{"formula": "CsCuCdSeS", "sg": "C2/m", "xc": "DFT-PBEsol", "mean electronic relative permittivity": 5.432, "long-wavelength refractive index (mean over directions)": 2.331}
{"formula": "Mg3ZnSe4", "sg": "P-43m", "xc": "DFT-PBEsol", "mean electronic relative permittivity": 5.324, "long-wavelength refractive index (mean over directions)": 2.308, "birefringence (extraordinary less ordinary index)": 0.000}
{"formula": "SrSbO3", "sg": "R3", "xc": "DFT-PBEsol", "mean electronic relative permittivity": 4.620, "long-wavelength refractive index (mean over directions)": 2.150, "birefringence (extraordinary less ordinary index)": -0.237}
{"formula": "YLuSb2O8", "sg": "C2", "xc": "DFT-PBEsol", "mean electronic relative permittivity": 4.590, "long-wavelength refractive index (mean over directions)": 2.143}
{"formula": "ScInW2O8", "sg": "P-3m1", "xc": "SOGGA", "mean electronic relative permittivity": 3.474, "long-wavelength refractive index (mean over directions)": 1.864}
{"formula": "K3NaAg2SbBi", "sg": "Pm", "xc": "DFT-PBEsol", "remark": "doubtful", "mean electronic relative permittivity": 9.297, "long-wavelength refractive index (mean over directions)": 3.049}
{"formula": "CsRbAuP", "sg": "Ama2", "xc": "EV93", "remark": "doubtful", "mean electronic relative permittivity": 5.963, "long-wavelength refractive index (mean over directions)": 2.442}
{"formula": "AlNbO4", "sg": "I4_1md", "xc": "DFT (LDA)", "mean electronic relative permittivity": 5.336, "long-wavelength refractive index (mean over directions)": 2.310, "birefringence (extraordinary less ordinary index)": -0.006}
{"formula": "K2TeI4", "sg": "I4/mmm", "xc": "DFT-PBEsol", "mean electronic relative permittivity": 4.546, "long-wavelength refractive index (mean over directions)": 2.132}
{"formula": "HfNiGe", "sg": "F-43m", "xc": "DFT (LDA)", "remark": "doubtful", "mean electronic relative permittivity": 20.06, "long-wavelength refractive index (mean over directions)": 4.479}
{"formula": "BeCuAgCl4", "sg": "I-4", "xc": "DFT-PBEsol", "mean electronic relative permittivity": 3.602, "long-wavelength refractive index (mean over directions)": 1.898}
{"formula": "RbTlIn2I4", "sg": "P2/m", "xc": "DFT-PBEsol", "mean electronic relative permittivity": 5.748, "long-wavelength refractive index (mean over directions)": 2.397}
{"formula": "Cs2PtHgBr6", "sg": "I4/mmm", "xc": "DFT-PBEsol", "remark": "doubtful", "mean electronic relative permittivity": 9.004, "long-wavelength refractive index (mean over directions)": 3.001}
{"formula": "MgHg2S3", "sg": "Cmc2_1", "xc": "N12", "remark": "doubtful", "mean electronic relative permittivity": 6.534, "long-wavelength refractive index (mean over directions)": 2.556}
{"formula": "CsCa2O6I", "sg": "R3", "xc": "DFT-PBEsol", "mean electronic relative permittivity": 3.450, "long-wavelength refractive index (mean over directions)": 1.857, "birefringence (extraordinary less ordinary index)": -0.041}
{"formula": "AgCuAl2Se4", "sg": "Amm2", "xc": "DFT-PBEsol", "remark": "doubtful", "mean electronic relative permittivity": 8.210, "long-wavelength refractive index (mean over directions)": 2.865}